{"formula": "w-aluminum nitride", "case": "Mg dopant on an Al site neighboring a Ga dopant on an Al site, charge 0, spin 1/2, about Cs symmetry, nucleus: Mg with 4 N at 1.99 to 2.24 Å, part of the defect, 2.24 Å from the atom with the most spin", "xc": "DD-PBE0 on HSE06 geometries", "²⁵Mg nuclear quadrupole coupling constant [MHz]": 22.3, "net unpaired spin inside the atomic Voronoi polyhedron [electrons]": 0.022}
{"formula": "periclase (magnesium oxide)", "case": "Na dopant on a Mg site neighboring a Li dopant on a Mg site, charge 0, spin 1, about C2v symmetry, nucleus: Mg with 6 O at 2.02 to 2.14 Å, 2.14 Å from the atom with the most spin, mean of 2 alike", "xc": "PBEsol on HSE06 geometries", "remark": "HSE06, which gave the structure, may spread the hole too far", "²⁵Mg nuclear quadrupole coupling constant [MHz]": 0.75, "net unpaired spin inside the atomic Voronoi polyhedron [electrons]": 0.003}
{"formula": "alpha-alumina", "sg": "R-3c, rhombohedral", "case": "Mg dopant on an Al site neighboring a Hf dopant on an Al site, charge -1, spin 1/2, about C3 symmetry, nucleus: Mg with 6 O at 1.96 to 2.13 Å, part of the defect, 2.78 Å from the atom with the most spin", "xc": "r2SCAN on HSE06 geometries", "²⁵Mg nuclear quadrupole coupling constant [MHz]": 4.08, "net unpaired spin inside the atomic Voronoi polyhedron [electrons]": 0.013}
{"formula": "HfO2", "sg": "Pca21", "case": "Mg on Hf's site next to Ta on Hf's site, charge 0, spin 1/2, about C1 symmetry, nucleus: Mg with 7 O at 2.10 to 2.44 Å, part of the defect, 2.1 Å from the atom with the most spin", "xc": "HSE06", "remark": "this charge is never the stable one; the electron may be partly the host's own", "²⁵Mg nuclear quadrupole coupling constant [MHz]": 8.46, "nuclear quadrupole coupling asymmetry η": 0.35, "net unpaired spin inside the atomic Voronoi polyhedron [electrons]": -0.005, "l = 0 projected spin population in the atom's PAW sphere [electrons]": -0.001, "p-projected spin magnetization within the atom's PAW sphere [electrons]": -0.001}
{"formula": "baddeleyite (zirconia)", "case": "Mg dopant on a Zr site neighboring a C dopant on an O site, charge -1, spin 1/2, on the O site with 3 Zr at a mean 2.09 Å, about C1 symmetry, nucleus: Mg with 6 O at 2.03 to 2.43 Å and 1 C at 2.50 Å, part of the defect, 2.5 Å from the atom with the most spin", "xc": "r2SCAN on HSE06 geometries", "remark": "this charge is never the stable one", "²⁵Mg nuclear quadrupole coupling constant [MHz]": -4.89, "net unpaired spin inside the atomic Voronoi polyhedron [electrons]": 0.002}